Computed values

Mg₆SeS₅ in No. 12 | r2SCAN | formation energy: -1.63 eV/atom
Bi₄Ta₂O₁₁ in No. 2 | r2SCAN | shear modulus: 48 GPa | Young's modulus: 122 GPa